We ran CCSD(T)//ωB97X-D3(BJ) on the gas-phase dissociation BMe2Ph → BMe2 + Ph (remark: not checked against measurements) and found that its bond dissociation energy at 0 K is 5.01 eV. We ran r2SCAN on osmium replacing silver at the intrinsic stacking fault on the (111) plane in cubic Ag [Fm-3m, #225] (remark: this method missed its lab check) and found that its change in the fault energy per 1% of sites (estimated for a dilute random solution) is 3.8 mJ/m². When the elementary step H2* → 2H* on Mo(321) in the presence of 1.8 C6H6* per nm² (surface cell area 1.67 nm²) is calculated with optB88-vdW//rev-vdW-DF2 (remark: not checked against measurements; it may split as it lands), the reaction energy (each species adsorbed separately) is -1.22 eV. When the gas-phase ligand exchange MoO2(acac)2 + Al(CH3)2Cl → MoO2(acac)Cl + Al(acac)(CH3)2 (acac: acetylacetonate) is calculated with transition-state theory with Eckart tunneling on PW6B95-D3(BJ)//ωB97X-D3(BJ) (remark: not checked against measurements; overstated, as the saddle lies below the reactants), the log10 of the rate constant in cm³ molecule⁻¹ s⁻¹ (100 °C, high-pressure limit) is -9.6, the log10 of the rate constant in cm³ molecule⁻¹ s⁻¹ (200 °C, high-pressure limit) is -9.6, the log10 of the rate constant in cm³ molecule⁻¹ s⁻¹ (300 °C, high-pressure limit) is -9.9 and the log10 of the rate constant in cm³ molecule⁻¹ s⁻¹ (400 °C, high-pressure limit) is -10.7. We ran HSE06 on the vacancy–Y complex (V_{Al}–Y_{Al}) in wurtzite AlN [P63mc, #186] (charge -1, spin 1, about Cs symmetry, nucleus: Al with 4 N at 1.86 to 1.89 Å, 1.86 Å from the atom with the most spin, mean of 2 alike) and found that its quadrupole coupling eQVzz/h of ²⁷Al is 3.38 MHz, its field-gradient asymmetry η is 0.74, its net spin on the atom (in its Voronoi cell) is -0.004 electrons, its net s spin on the atom (in its PAW sphere) is -0.003 electrons, its net p spin on the atom (in its PAW sphere) is -0.005 electrons and its net d spin on the atom (in its PAW sphere) is 0.003 electrons. When polar orthorhombic Pca2₁ HfO2 with an O vacancy at the 180° domain wall on (010) (with the tetragonal pattern kept and the polar layers in register, at +1% biaxial strain across the polar axis, charge +2, defect at (0.25, 0.75, 0.25) of the non-polar parent's cell, 3-fold O site, one defect per 53 Å² of wall, wall moving with oxygen staying in its cation tetrahedron) is calculated with HSE06 on r2SCAN+rVV10 geometries (remark: not checked against measurements; the wall slides freely from some places; uncorrected for its images' field, which can attract the wall), the highest overall climb for the wall to pass the defect (easier direction) is 0.814 eV and the highest overall climb for the wall to pass the defect (harder direction) is 0.836 eV. When the product complex of the gas-phase ligand exchange BHBr2 + BH3 → BH2Br + BH2Br (2S+1 = 1) is calculated with ωB97M-V//ωB97X-D3(BJ) (remark: not checked against measurements), the enthalpy at 298 K relative to the separated reactants is -101.2 kJ/mol. We ran rev-vdW-DF2 on Al(N(CH3)2)(CH3O) adsorbed on Al-terminated D023-ZrAl3(110) (remark: this method missed its lab check) and found that its formation energy (against Al(s), CH4(g), NH3(g), H2O(g) and H2(g)) is 0.08 eV. When random substitution of nickel by fluorine in cubic AlNi [Pm-3m, #221] (concentration 6% on the nickel sublattice, 2.8 per 100 sites overall) is calculated with PBEsol (remark: many defects may have changed form on relaxing), the typical distance from F to the nearest F is 4.97 Å, the typical distance from F to the nearest Ni is 2.62 Å, the typical distance from F to the nearest Al is 1.95 Å, the typical distance from Ni to the nearest Ni is 2.81 Å, the typical distance from Ni to the nearest Al is 2.45 Å and the typical distance from Al to the nearest Al is 2.83 Å. We ran RPBE//rev-vdW-DF2 on the HCHO adsorbate on the Al/Ru-terminated RuAl(110) facet (remark: the same calculation in rev-vdW-DF2 missed its lab check) and found that its adsorption energy (negative if bound) is -0.90 eV and its formation energy (against CH4(g), H2O(g) and H2(g)) is 1.47 eV. We ran HSE06 (relaxed in HSE06) on an O vacancy holding one H in amorphous In-La oxide (In:La = 5:1) (mean over sites, Fermi level at the conduction band minimum, against ½O2 and ½H2) (remark: a learned potential made the glass; not checked against measurements; some of its traps are shallow in r2SCAN, and may ionise in a larger cell) and found that its formation energy (charge -1) is 4.49 eV. When a Ga atom (with a share of the trapped electrons; neighbours O at 1.86, 1.87 and 1.92 Å; nearest metal Ga at 2.43 Å; 1.75 Å from the defect) at an O vacancy (charge 0; the missing O was bonded to 2 Ga and 1 Zn; nearest metals Ga at 1.4 Å, Ga at 1.7 Å, Zn at 2.3 Å, Ga at 3.1 Å and Ga at 3.1 Å) in Ga-Zn-O in the amorphous phase (Ga:Zn at. ratio 2:1) is calculated with r2SCAN (remark: not checked against measurements; a learned potential made the glass; with the core hole its sign may differ), the initial-state Ga 1s binding-energy shift (relative to its element's mean in the defect-free film) is -0.19 eV and the initial-state Ga 1s binding-energy shift (relative to the same atom without the defect) is 0.14 eV.